Relaxed structures from a DFT study of NiCp2 adsorbed on amorphous HfO2 with 6.7 OH per nm²

They can include metastable forms and reference structures, such as a clean host or a free molecule. Learned potentials proposed many of the starting structures, and made any amorphous part.

A slab (C10H24Hf28NiO63, net moment 2 μB), relaxed in r2SCAN+rVV10 with the first 49 atoms held:
126
Lattice="11.0452 0 0 -0.3012 10.8186 0 0 0 34" pbc="T T F"
H 3.936 6.808 5
O 4.146 7.473 5.655
H 0.503 1.544 6.021
H 2.618 3.776 6.006
O 1.034 0.885 6.479
O 1.971 3.436 6.627
H 6.892 8.544 6.691
O 1.544 9.102 6.869
O 9.528 8.735 7.066
Hf 3.057 7.979 7.209
H 4.377 10.627 7.22
O 2.018 6.307 7.3
O 4.565 9.685 7.311
O 6.901 8.257 7.61
Hf -0.088 9.996 7.559
O 10.165 4.413 7.75
Hf 2.333 1.742 7.914
O 4.261 1.958 7.916
Hf 1.026 4.792 7.981
H 6.879 6.044 7.958
O 9.872 0.572 8.287
O 6.962 5.309 8.578
O 7.571 2.533 8.751
Hf 8.725 8.243 8.782
O 1.72 0.124 8.932
Hf 5.617 9.168 9.042
O 1.548 3.061 9.13
Hf 8.717 4.309 9.109
O 3.958 7.954 9.117
Hf 5.618 2.347 9.356
O 9.403 6.454 9.389
O 10.53 9.066 9.431
O 5.564 0.263 9.567
Hf 8.797 1.012 9.78
O 7.66 9.826 9.836
O 0.983 5.385 9.872
O 5.046 4.194 9.951
O 6.887 7.56 9.973
O 9.74 2.813 10.215
Hf 6.206 5.764 10.69
O 1.466 8.172 10.661
Hf 0.733 10.249 10.7
Hf -0.152 6.857 10.828
Hf 0.517 3.438 10.92
O 7.726 4.499 10.956
O 4.279 2.079 11.061
O 6.846 1.814 11.203
Hf 3.387 7.977 11.179
O 5.192 9.052 11.168
O 9.963 0.162 11.256
O 0.983 1.479 11.34
O 4.172 6.112 11.329
O 2.795 10.176 11.547
Hf 5.158 0.3 11.636
O 10.296 5.037 11.592
Hf 4.027 4.003 11.769
O 9.402 8.09 11.795
Hf 7.38 8.696 11.753
O 2.087 3.88 12.161
O 6.729 6.883 12.472
O 6.69 10.458 12.504
Hf 7.481 3.124 12.607
O 5.774 4.242 12.608
O 0.449 9.901 12.728
O 0.392 6.872 12.913
Hf 10.786 1.058 12.985
O 8.856 1.72 13.25
O -0.077 3.151 13.227
O 3.025 8.113 13.24
O 4.423 0.155 13.525
Hf 10.229 5.155 13.575
O 8.284 4.696 13.802
Hf 10.157 8.594 13.754
O 7.937 8.756 13.848
Hf 2.246 10.084 13.758
H 5.796 4.849 13.934
O 3.219 5.204 14.019
O 1.564 1.221 14.073
O 6.56 1.871 14.096
Hf 7.915 0.136 14.159
Hf 1.862 3.319 14.157
O 3.892 2.854 14.288
Hf 7.425 6.681 14.382
Hf 1.941 6.798 14.364
O 9.629 10.517 14.389
O 9.465 6.833 14.621
O 0.76 5.049 14.796
O 5.887 5.281 14.857
O 0.992 8.611 14.858
Hf 4.924 1.325 15.084
H 9.868 2.926 15.512
O 3.116 10.668 15.703
O 6.232 10.709 15.715
Hf 4.176 4.668 15.814
O 6.677 7.59 15.998
H 6.135 9.793 16.03
O 2.339 3.57 16.242
H 7.468 3.839 16.225
O 2.941 6.448 16.176
C 9.428 2.822 16.493
H 2.528 10.699 16.462
O 5.013 2.795 16.615
H 1.641 4.102 16.645
H 6.074 7.082 16.564
H -0.102 6.397 16.697
C 8.144 3.298 16.871
H 3.113 6.919 16.995
H 5.685 2.795 17.302
O 4.933 5.541 17.48
H -0.048 1.726 17.637
C 10.018 2.178 17.613
C 10.606 6.143 17.687
H 8.522 6.94 17.688
H 5.656 5.181 17.997
Ni 9.607 4.277 18.142
C 7.937 2.934 18.234
C 9.318 6.428 18.212
H 1.323 5.103 18.601
C 9.095 2.242 18.689
C 0.301 5.446 18.681
H 7.082 3.175 18.852
C 9.262 5.907 19.534
H 9.25 1.851 19.682
C 10.513 5.299 19.825
H 8.41 5.946 20.196
H 10.779 4.799 20.743

A slab (C10H24Hf28NiO63, net moment 2 μB), relaxed in r2SCAN+rVV10 with the first 49 atoms held:
126
Lattice="11.0452 0 0 -0.3012 10.8186 0 0 0 34" pbc="T T F"
H 3.936 6.808 5
O 4.146 7.473 5.655
H 0.503 1.544 6.021
H 2.618 3.776 6.006
O 1.034 0.885 6.479
O 1.971 3.436 6.627
H 6.892 8.544 6.691
O 1.544 9.102 6.869
O 9.528 8.735 7.066
Hf 3.057 7.979 7.209
H 4.377 10.627 7.22
O 2.018 6.307 7.3
O 4.565 9.685 7.311
O 6.901 8.257 7.61
Hf -0.088 9.996 7.559
O 10.165 4.413 7.75
Hf 2.333 1.742 7.914
O 4.261 1.958 7.916
Hf 1.026 4.792 7.981
H 6.879 6.044 7.958
O 9.872 0.572 8.287
O 6.962 5.309 8.578
O 7.571 2.533 8.751
Hf 8.725 8.243 8.782
O 1.72 0.124 8.932
Hf 5.617 9.168 9.042
O 1.548 3.061 9.13
Hf 8.717 4.309 9.109
O 3.958 7.954 9.117
Hf 5.618 2.347 9.356
O 9.403 6.454 9.389
O 10.53 9.066 9.431
O 5.564 0.263 9.567
Hf 8.797 1.012 9.78
O 7.66 9.826 9.836
O 0.983 5.385 9.872
O 5.046 4.194 9.951
O 6.887 7.56 9.973
O 9.74 2.813 10.215
Hf 6.206 5.764 10.69
O 1.466 8.172 10.661
Hf 0.733 10.249 10.7
Hf -0.152 6.857 10.828
Hf 0.517 3.438 10.92
O 7.726 4.499 10.956
O 4.279 2.079 11.061
O 6.846 1.814 11.203
Hf 3.387 7.977 11.179
O 5.192 9.052 11.168
O 9.962 0.163 11.257
O 0.983 1.479 11.341
O 4.172 6.112 11.329
O 2.794 10.176 11.547
Hf 5.158 0.3 11.636
O 10.296 5.037 11.592
Hf 4.026 4.003 11.769
O 9.403 8.09 11.795
Hf 7.38 8.696 11.753
O 2.086 3.881 12.161
O 6.729 6.884 12.472
O 6.69 10.458 12.504
Hf 7.481 3.124 12.607
O 5.774 4.243 12.608
O 0.448 9.901 12.728
O 0.392 6.872 12.913
Hf 10.785 1.058 12.986
O -0.078 3.151 13.228
O 3.025 8.113 13.24
O 8.856 1.721 13.252
O 4.423 0.155 13.525
Hf 10.229 5.155 13.575
O 8.283 4.696 13.803
Hf 10.157 8.594 13.755
O 7.938 8.756 13.848
Hf 2.246 10.084 13.758
H 5.795 4.851 13.932
O 3.219 5.206 14.019
O 1.563 1.221 14.073
O 6.56 1.871 14.096
Hf 7.915 0.136 14.159
Hf 1.862 3.319 14.157
O 3.891 2.854 14.283
Hf 7.425 6.682 14.382
Hf 1.941 6.799 14.363
O 9.629 10.517 14.39
O 9.466 6.833 14.622
O 0.76 5.049 14.796
O 5.886 5.283 14.855
O 0.993 8.612 14.858
Hf 4.923 1.327 15.083
H 9.853 2.92 15.553
O 3.115 10.67 15.702
O 6.231 10.711 15.715
Hf 4.176 4.671 15.813
O 6.68 7.59 15.999
H 6.133 9.795 16.031
O 2.341 3.571 16.242
H 7.459 3.885 16.221
O 2.938 6.448 16.177
C 9.395 2.834 16.527
H 2.527 10.704 16.461
O 5.011 2.797 16.613
H 1.645 4.105 16.645
H 6.077 7.083 16.566
H -0.024 6.345 16.718
C 8.117 3.34 16.883
H 3.108 6.918 16.997
H 5.698 2.798 17.286
O 4.935 5.547 17.476
H 8.585 6.987 17.616
H 10.926 1.72 17.708
C 9.956 2.191 17.664
C 10.643 6.128 17.702
H 5.662 5.187 17.99
C 7.884 2.996 18.247
Ni 9.577 4.305 18.163
C 9.348 6.465 18.177
C 9.021 2.285 18.725
H 1.294 5.052 18.696
C 0.284 5.433 18.737
H 7.025 3.261 18.85
C 9.233 5.978 19.507
H 9.154 1.903 19.725
C 10.453 5.34 19.854
H 8.36 6.06 20.138
H 10.672 4.853 20.793
